DFT results

When Mg2Sn3O8 (space group C2/m) is calculated with PBEsol+D3(BJ) (remark: doubtful: it includes the strain energy of another functional's geometry), the E_f is -2.13 eV atom⁻¹.
We ran PET-MAD-S 1.6 (machine-learned potential) on BaMg2Zn2 (space group I4/mmm) and found that its E_f is -0.18 eV atom⁻¹.
When MgCdTe2 (space group Cm) is calculated with DFT (PBEsol), the E_f is -0.60 eV atom⁻¹.
We ran r2SCAN meta-GGA on HfTaNbC3 (space group P3m1) and found that its E_f is -0.88 eV atom⁻¹.
When Fr2Tl2IBr3 (space group Pm) is calculated with r2SCAN meta-GGA, the E_f is -1.48 eV atom⁻¹.
When Sn3SSe5 (space group P3m1) is calculated with rev-vdW-DF2 (remark: doubtful: it includes the strain energy of another functional's geometry), the E_f is -0.31 eV atom⁻¹.
We ran RPA@r2SCAN on MoRh2 (space group Immm) and found that its E_f is -0.17 eV atom⁻¹.
We ran HSE06 hybrid DFT on Ti2Zn3Ga (space group Pmm2) (remark: doubtful: it includes the strain energy of another functional's geometry) and found that its E_f is -0.27 eV atom⁻¹.